Pd2Se3 [R-3] / r²SCAN / ρ 7.144 g/cm³ / average nearest-neighbor distance 2.544 Å / lattice parameter along the a axis 6.497 Å / cell length c 17.16 Å / mean bond length between the Se site and its 4 nearest neighbours 2.567 Å
InGaTeS [R3m], Cm order with 100% unlike pairs / HSE06+D3 / ρ 4.930 g/cm³ / average nearest-neighbor distance 2.543 Å / lattice parameter along the a axis 7.963 Å / cell length c 25.33 Å
In3B3N4Sb2 [Amm2, No. 38] / r2SCAN+D3(BJ) / ρ 5.065 g/cm³ / average nearest-neighbor distance 1.761 Å / lattice parameter along the a axis 6.126 Å / length of lattice vector b 2.951 Å / cell length c 24.54 Å / avg. 1NN shell distance (Sb site) 2.759 Å
ScTaRuIn [P4mm] / r²SCAN / ρ 9.799 g/cm³ / average nearest-neighbor distance 2.801 Å / lattice parameter along the a axis 3.077 Å / cell length c 7.906 Å / mean bond length between the Ta site and its 13 nearest neighbours 2.973 Å
LiTiZr2O6 [I4/m] / r²SCAN / ρ 5.453 g/cm³ / average nearest-neighbor distance 1.941 Å / lattice parameter along the a axis 5.258 Å / cell length c 7.341 Å / mean bond length between the Zr site and its 4 nearest neighbours 2.188 Å
intermetallic MnFe3Co3Ni [P4mm, No. 99] / PBEsol / ρ 8.538 g/cm³ / average nearest-neighbor distance 2.426 Å / lattice parameter along the a axis 2.819 Å / cell length c 11.21 Å / mean bond length between the Co site and its 12 nearest neighbours 2.554 Å
Pb3F4Br2 [P-3m1, No. 164] / HSE06 / ρ 6.505 g/cm³ / average nearest-neighbor distance 2.675 Å / lattice parameter along the a axis 4.264 Å / cell length c 13.90 Å / mean bond length between the F site and its 4 nearest neighbours 2.595 Å
Y6As2P3Te [C2/m] / PBEsol / ρ 5.313 g/cm³ / average nearest-neighbor distance 2.809 Å / lattice parameter along the a axis 17.67 Å / length of lattice vector b 4.041 Å / cell length c 8.136 Å / β (conventional cell) 103.6 °
InIrF6 (indium iridium fluoride) [R-3, No. 148] / HSE06 / ρ 6.227 g/cm³ / average nearest-neighbor distance 2.019 Å / lattice parameter along the a axis 5.227 Å / cell length c 14.23 Å / mean bond length between the Ir site and its 6 nearest neighbours 2.009 Å
intermetallic MnPd2 [Fmmm, No. 69] / PBEsol / ρ 10.53 g/cm³ / average nearest-neighbor distance 2.633 Å / lattice parameter along the a axis 3.909 Å / length of lattice vector b 3.911 Å / cell length c 11.05 Å / mean bond length between the Mn site and its 12 nearest neighbours 2.677 Å
L12 Fe3Ge, +2% uniaxial strain along [001] / PBEsol / ρ 8.632 g/cm³ / average nearest-neighbor distance 2.514 Å / min. Ge–1NN distance 2.514 Å / first-shell Ge bond distance (max.) 2.550 Å / mean strain normal to the load axis -0.802 %
intermetallic Sc2OsPd [P4/mmm, No. 123] / r²SCAN / ρ 9.402 g/cm³ / average nearest-neighbor distance 2.787 Å / lattice parameter along the a axis 3.260 Å / cell length c 6.426 Å / mean bond length between the Pd site and its 14 nearest neighbours 3.022 Å
CdAl4Sb4Te [R3m] / PBEsol / ρ 4.592 g/cm³ / average nearest-neighbor distance 2.676 Å / lattice parameter along the a axis 4.392 Å / cell length c 54.23 Å / mean bond length between the Cd site and its 4 nearest neighbours 2.791 Å
intermetallic CoCu8 [I4/mmm, No. 139] / r²SCAN / ρ 9.090 g/cm³ / average nearest-neighbor distance 2.532 Å / lattice parameter along the a axis 7.597 Å / cell length c 3.591 Å / mean bond length between the Co site and its 12 nearest neighbours 2.535 Å
La2ScAlO6 (lanthanum scandium aluminum oxide) [I4/m, No. 87] / HSE06 / ρ 6.195 g/cm³ / average nearest-neighbor distance 2.033 Å / lattice parameter along the a axis 5.514 Å / cell length c 7.859 Å / mean bond length between the Sc site and its 6 nearest neighbours 2.067 Å
AgGe2As3 [Imm2, No. 44] / r²SCAN / ρ 5.523 g/cm³ / average nearest-neighbor distance 2.450 Å / lattice parameter along the a axis 4.011 Å / length of lattice vector b 12.11 Å / cell length c 5.915 Å / mean bond length between the Ag site and its 4 nearest neighbours 2.559 Å
LaPdGeN [P4/nmm, No. 129] / r²SCAN / ρ 7.849 g/cm³ / average nearest-neighbor distance 2.159 Å / lattice parameter along the a axis 3.979 Å / cell length c 8.871 Å / mean bond length between the Pd site and its 4 nearest neighbours 2.479 Å
MgIn2 [I4/mmm] / r²SCAN / ρ 5.891 g/cm³ / average nearest-neighbor distance 3.151 Å / lattice parameter along the a axis 3.290 Å / cell length c 13.23 Å / mean bond length between the In site and its 14 nearest neighbours 3.412 Å
Sc4SSe3Te2 [R3m] / r2SCAN+D3(BJ) / ρ 4.587 g/cm³ / average nearest-neighbor distance 2.691 Å / lattice parameter along the a axis 3.926 Å / cell length c 57.27 Å / avg. 1NN shell distance (Sc site) 2.750 Å
Cu3AsSe4 [P-43m], -2% uniaxial strain along [001] / r²SCAN / ρ 5.649 g/cm³ / average nearest-neighbor distance 2.391 Å / min. As–1NN distance 2.479 Å / first-shell As bond distance (max.) 2.479 Å / mean strain normal to the load axis 0.797 %; vs expt.: unstrained Cu3AsSe4 (sphalerite): density 5.61 g/cm³ (experimental)
CrTeO6 [P4/mmm, No. 123] / r²SCAN / ρ 4.580 g/cm³ / average nearest-neighbor distance 1.825 Å / lattice parameter along the a axis 3.685 Å / cell length c 7.358 Å / mean bond length between the Te site and its 6 nearest neighbours 1.856 Å
intermetallic Ir2Co2NiAl5 [C2/m, No. 12] / PBEsol / ρ 9.332 g/cm³ / average nearest-neighbor distance 2.487 Å / lattice parameter along the a axis 12.22 Å / length of lattice vector b 4.143 Å / cell length c 5.062 Å / β (conventional cell) 104.9 °
BeCdSnO4 (beryllium cadmium tin oxide) [I-4, No. 82] / HSE06 / ρ 5.345 g/cm³ / average nearest-neighbor distance 1.759 Å / lattice parameter along the a axis 5.019 Å / cell length c 7.503 Å / mean bond length between the Sn site and its 4 nearest neighbours 1.953 Å
CoZr4N5 (cobalt zirconium nitride) [I4/m, No. 87], spins alternating (001) planes / r²SCAN / ρ 7.018 g/cm³ / average nearest-neighbor distance 2.234 Å